Calculated properties

Calculations on the ligand transfer F* + AlCl(CH3)2 → CH3* + AlFCl(CH3), which hands CH3 to a top Ti atom (originally bonded to 4 O and 2 F) on fluorinated anatase TiO2(101), with 10.3 F per nm² (1.16 nm² cell) with r2SCAN+rVV10 yield a length of the newly formed C-Ti bond in the product of 2.05 Å.